{"compound": "three-step thermal ALD of Mo on the Mo(110) surface with sequential Mo(C6H6)(CO)3, HI and H2 exposures", "system": "doses: 10 Pa for 2 s then 100 Pa for 10 s then 100 Pa for 10 s, with 5 s purges", "method": "a mean-field microkinetic model on rev-vdW-DF2 (worse than guessing on published processes)", "remark": "this model missed its lab check; the model has no sink for the precursor's carbon, so any that stays limits growth; by-products leave only because the model's crowding weakens their binding; self-limited growth, with solid MoC favoured; the precursor alone deposits more if its residues can form a compound", "net Mo growth per cycle (400 °C) [atoms/nm²]": 0.59}